Simulation summary

PBEsol predicts that Sn on C's site in 4H-SiC (P63mc) (4H polytype, hexagonal (h) C site, neutral) (remark: from a small supercell, whose images affect the defect strongly) has an on-site force constant of Sn along the softest direction of 24.8 eV/Å², an intermediate principal value of the onsite force-constant tensor Φii of the tin atom of 25.7 eV/Å² and a Sn self-force constant along the stiffest principal axis of 25.7 eV/Å².